Calculated properties

Compound & Space group & System & Method & Remark & Indium-115 isotropic HFC constant [MHz] & ¹¹⁵In dipolar hyperfine coupling T (A∥ = A_iso + 2T) [MHz] \\
\hline
bixbyite In2O3 & Ia-3 & Al on In's site next to Mo on In's site, charge +2, spin 1/2, on the In site with 6 O at a mean 2.18 Å and the In site with 6 O at a mean 2.19 Å, about C1 symmetry, nucleus: In with 6 O at 2.11 to 2.27 Å, 3.34 Å from the atom with the most spin & PBEsol on HSE06 geometries & the isotropic part lacks core polarization & 453 & 5.02 \\